Simulation summary

1. YTaC2 (R-3m), (11-20) slab, 9.7-Å-thick slab: LDA work function 3.49 eV
2. pyrite-type PdSb2, (001) slab, 6.6-Å-thick slab: PBE work function 4.50 eV
3. MnBiInTe4 (R3m), nanosheet, 1 layer thick: LDA (remark: doubtful) work function 5.15 eV
4. Nb2AsP (Imm2), (010) surface, 15.3 Å film: WC work function 4.37 eV